Simulation summary

formula, space group, theory, remark, energy relative to the composition-weighted average of PbGe₃ and SiGe₃ in their I-42d forms [meV per atom]
PbSiGe₆, I-4, rMS-RPBEl, doubtful: it includes the strain energy of another functional's geometry, 27.48